DFT results

| crystal | case | functional | work function [eV] |
|---|---|---|---|
| B20 RuGe | (001) surface plane, thickness t = 12.0 Å | DFT-LDA | 4.87 |